Computed values

Compound; Space group; Theory; Harmonic average of the effective mass of holes over crystal directions [m_0]
ordered Cd0.8Zn0.2Te; I-4, no. 82; LDA; 0.122